1. ScSeS (space group P-1): r2SCAN shifted to the HSE06 gap principal index of refraction at λ = 589 nm with vibration direction 34° from c 3.03, refractive index at 589 nm in a direction 15° from the a axis 3.14, refractive index n along [010] at λ = 589 nm 5.26
2. molybdenum beryllium boride (Mo4BeB3) (space group Pmm2): r²SCAN mean net atomic charge of Mo from Bader analysis 0.49 e, mean net atomic charge of Be from Bader analysis 1.30 e, mean net atomic charge of B from Bader analysis -1.08 e
3. barium ruthenium tin phosphide (BaRuSnP) (space group P4/nmm): r2SCAN+rVV10 interband contribution to ε2 at 0.5 eV 8.7, interband contribution to ε2 at 0.75 eV 13, interband contribution to ε2 at 1 eV 13, interband contribution to ε2 at 1.25 eV 17, interband contribution to ε2 at 1.5 eV 18, interband contribution to ε2 at 2 eV 11
4. Ba-Al compound BaAl3 (space group P63/mmc): r²SCAN cell volume per atom 27.4 Å3/atom